First-principles data

compound; case; method; remark; log10 of the net rate per site in s⁻¹, ignoring competing reactions (150 °C); log10 of the net rate per site in s⁻¹, ignoring competing reactions (250 °C); log10 of the net rate per site in s⁻¹, ignoring competing reactions (350 °C)
methyl-functionalized amorphous SiO₂ (model of SiOCH) with 2.8 Si-CH₃/nm² and 1.4 OH/nm²; "reaction O-H* + Ru(dmpd)2 → O-Ru(dmpd)* + Hdmpd (Ru(dmpd)2 = bis(2,4-dimethylpentadienyl)ruthenium) at a full inhibitor layer of acetic acid (bound by AcOH + OH* → C2H3O2* + H2O; 0.7 per nm²), 1.45 nm² cell, gas at 10 Pa"; transition-state theory on rev-vdW-DF2//r2SCAN+rVV10; "not checked against measurements; a higher saddle may lie on the way; from a constrained structure, not a true saddle; one patch of a glass that a learned potential made; the slab may have a lower form; the true top may be higher; with estimated vibrations"; -25.8; -21.0; -17.8